First-principles data

1. high tridymite (SiO2): PBE+D3(BJ) electron effective mass m* 0.60 m_e; vs expt.: SiO2 (amorphous): electron mass 0.5 m_e (film, tunnelling effective mass, thermally grown thin oxide, Fowler-Nordheim tunnelling)
2. GdCrB3C (space group Pbam): PBE+U lattice parameter a 5.804 angstrom, unit-cell parameter b 11.04 angstrom, c 3.580 angstrom